First-principles data

Compound & Space group & Method & Powder d [pm/V] & Largest d with pump and harmonic polarised alike [pm/V] & Miller ratio [pm/V] \\
\hline
Ag2InAsS4 & P1 & DFT (r2SCAN) & 122 & 185 & 0.195 \\
AsGa₃Se₃ & Cm & DFT (r2SCAN) & 43.7 & 67.3 & 0.130 \\
ZnGeSe2 & P3m1 & DFT (r2SCAN) & 91.4 & 121 & 0.103 \\
Hg₂O₃Te & Pma2 & DFT (r2SCAN) & 6.44 & 12.9 & 0.102 \\
Na5Pr4Ge4O16F & I-4 & DFT (r2SCAN) & 0.32 & 0.44 & 0.030 \\
Be₂O₇SiY₂ & P4̄2₁m & DFT (r2SCAN) & 0.39 & 0.53 & 0.028 \\
Cu₂MgSiTe₄ & I4̄2m & DFT (r2SCAN) & 92.4 & 126 & 0.165 \\
B₂BaSe₆Si & P1 & DFT (r2SCAN) & 18.9 & 30.0 & 0.124 \\
Ba2YGaS5 & Cmc21 & DFT (r2SCAN) & 4.78 & 6.44 & 0.069 \\
Ag₂HO₄P & P3₁12 & DFT (r2SCAN) & 0.92 & 1.33 & 0.059 \\
O₉Si₃SnSr & P6̄c2 & DFT (r2SCAN) & 0.39 & 0.57 & 0.078 \\
AgS₂Y & P3m1 & DFT (r2SCAN) & 6.53 & 8.75 & 0.046 \\